Simulation summary

rev-vdW-DF2//r2SCAN+rVV10 gives the reaction Al* + 3 HCl(g) + 2 CO(g) → Al vacancy holding 3 H + AlCl3(CO)2(g) at a top Al atom (originally bonded to 3 O) on amorphous Al2O3 at zero adsorbate coverage (1.11 nm² surface cell) (remark: not checked against measurements; one patch of a glass that a learned potential made) an overall reaction energy, normalised to the number of atoms removed of -2.75 eV.
rev-vdW-DF2//r2SCAN+rVV10 predicts that the reaction Al* + 3 F* + Zn(C2H5)2(g) → Al vacancy + AlF2(C2H5)(g) + ZnF(C2H5)(g) at a top Al atom (originally bonded to 5 F) on AlF3 in amorphous form (1.39 nm² surface cell) (remark: r2SCAN+rVV10 missed its lab check on which materials etch; one site of one small amorphous model) has an overall reaction energy, normalised to the number of atoms removed of 4.18 eV.